Calculated properties

Compound  Space group  System  Theory  Remark  Result
4H-SiC  P6_3mc  Vac_Si-S_C complex, 4H polytype, charge -1, spin 1/2, on the hexagonal site of C and the quasi-cubic site of Si, about C1 symmetry, nucleus: Si with 4 C at 1.84 to 1.89 Å, 1.84 Å from the atom with the most spin  r2SCAN on HSE06 geometries  the isotropic part lacks core polarization  Fermi-contact hyperfine coupling a for silicon-29 33.4 MHz; anisotropic ²⁹Si hyperfine constant b (A∥ = a + 2b) 0.77 MHz
(V_O + Cl) near the interface of monolayer MoS2 with an overlying amorphous HfO2 film  -  1.1 angstroms inside the HfO2 (amorphous) from interface 1  HSE06+D3(BJ)  one site in one model; shallow levels aren't counted  thermodynamically stable charge state over the entire 1L-MoS2 band gap 1 e
amorphous InGa3Zn2O8 capped with amorphous Al2O3  -  added N atom (bonded to 1 O at 1.22 Å, 1 Zn at 2.00 Å and 1 Ga at 2.17 Å; 0.7 Å into the amorphous InGa3Zn2O8 from the interface) at N on O's site with added H (charge +4; spin moment 2 μB; 0.4 Å into the amorphous InGa3Zn2O8 from the interface) in a stack  HSE06  one small model of the interface; includes a wider rearrangement of the stack; an unsure alignment  q_IAO(N) in the ground state -0.34 e
boundary in a bicrystal of WC-type MoP twinned on (31-43)  -  -  r2SCAN + Landauer transport  this method missed its lab check on pure metals' clean boundaries  specific resistance 1.93 fΩ m²; electron reflection coefficient R (mean) 56.4 %; Landauer G/A 0.2924 ×10¹⁵ S/m²